compound & space group & case & theory & remark & result & measured \\
\hline
ordered Sn0.6Ge0.4 & No. 8 & - & GGA-PBEsol & - & lattice parameter a 7.622 Å; b-axis length 4.401 Å; cell parameter along the c axis 18.03 Å & - \\
RbCsSe3 & No. 36 & - & GGA-PBE & - & electron band mass 0.48 m0 & - \\
InGa3AlAs5 & Cm & Fe substituting for Ga (site 2 of 3), 1 in 9 & DFT-LDA & doubtful: the moment doesn't fit the electron count, so bands are partly filled on this k-mesh & total magnetization of the cell 3.408 Bohr magnetons; largest local spin magnetic moment μ_spin 2.715 Bohr magnetons & - \\
AlGaPSb & No. 156 & - & CHGNet 0.3.0 (machine-learned potential) & - & cell volume per atom 24.5 A^3/atom & - \\
Al3IrCo2 & No. 164 & - & GGA-PBE & - & mixing enthalpy with respect to Pm-3m CoAl and Pm-3m IrAl 9.328 meV/atom & - \\
silicon (Si) & - & (001)-oriented surface, H-capped slab of thickness 10.9 Å & PW91 & doubtful: it includes the strain energy of another functional's geometry & γ (relative to bulk and molecular H2) 0.466 J/m2 & - \\
HfMg2SiAs4 & No. 82 & - & AM05 & doubtful: it includes the strain energy of another functional's geometry & formation energy per atom -0.32 eV/atom & - \\
Ba3Si6N2O12 & P-3 & - & r²SCAN & - & lattice parameter a 7.520 Å; cell parameter along the c axis 6.488 Å; theoretical density 4.184 g/cc; average nearest-neighbor distance 1.774 Å; average distance from Ba to its 6 nearest neighbors 2.822 Å & a = 7.5, c = 6.5 Å \\
NiMoP2 & P63/mmc & neutral Ni-on-Mo antisite, 32-atom cell & GGA-PBE & - & average DOS within approximately ±0.4 eV of the Fermi level 0.387 states/eV per atom & - \\
SnGeCSi5 & No. 38 & - & GGA-PBEsol & doubtful: the average over energy may be far from the value at the Fermi level itself, and can even change the other way & average DOS within approximately ±0.4 eV of the Fermi level 0.270 states/eV per atom & - \\
MnNa2Cl4 & No. 55 & - & PBE+U & - & magnetic moment 0.71 Bohr magnetons per atom & - \\
ordered HfS1.5Se0.5 & No. 8 & isolated sheet, 1-layer-thick film & PBE+D3(BJ) & - & electron band mass 0.38 m0 & - \\
InGaAlSb3 & Imm2 & (010) surface, 4.4 Å film & GGA-PBEsol & - & E_vac − E_VBM 4.89 eV & - \\
CuPt3(110) & No. 47 & slab thickness = 9.0 Å & GGA-PBE & - & average DOS within approximately ±0.2 eV of the Fermi level 1.302 states/eV per atom & - \\
ordered Mo0.25W0.75Te2 & No. 6 & Br replacing Te (site 7 of 8), 12.5% Br doping & r2SCAN+D3(BJ) & - & average DOS within approximately ±0.4 eV of the Fermi level 0.246 states/eV per atom & - \\
PtRu5(010) & No. 59 & slab thickness = 12.9 Å & r²SCAN & - & average nearest-neighbor distance 2.599 Å; extent of the slab's atomic coordinates along the surface normal 10.80 Å; minimum nearest-neighbour distance 2.580 Å & - \\
NbSiC2 & No. 156 & Zr replacing Nb (site 2 of 3), 1 out of 9 & r²SCAN & - & average DOS within approximately ±0.4 eV of the Fermi level 0.317 states/eV per atom & - \\
zirconium monosilicide (ZrSi) & - & (010) thin film, about 10 Å thick, with platinum in place of the outermost zirconium & GGA-PBE & - & average DOS within approximately ±0.2 eV of the Fermi level 0.476 states/eV per atom & - \\
CaFCl(11-20) & No. 194 & slab thickness = 3.9 Å & HSE06@PBE & - & electron affinity (EA) 1.78 eV & - \\
ordered CdSe0.4Te0.6(100) & No. 119 & slab thickness = 4.5 Å & PET-OMAD-S (machine-learned potential) & - & specific surface energy 0.24 J/m2 & - \\
Hg7SeSTe5 & Cm & - & Stillinger-Weber (force field) & - & Hill-averaged shear modulus GH 15.70 GPa; modulus of elasticity (Hill average) 42.31 GPa; highest zone-center phonon frequency of the computed cell 322.0 1/cm; mixing enthalpy with respect to Cm Hg7S2Te5 and Cm Hg7Se2Te5 0.253 meV/atom; polycrystalline Poisson's ratio ν (Hill average) 0.348; polycrystalline longitudinal sound velocity 2.880 km s⁻¹ & - \\
InGaBi2 & P42/nmc & (001) surface, 19.7 Å film & SevenNet-l3i5 (machine-learned potential) & - & specific surface energy 0.12 J/m2 & - \\
zinc-blende SnC & F-43m & (110) surface, 5.3 Å film, hydrogen-capped & GGA-PBEsol & - & electron affinity (EA) 2.45 eV & - \\
rock-salt scandium nitride(001) & No. 225 & slab thickness = 9.0 Å & GGA-PBEsol & - & work function φ 3.56 eV & - \\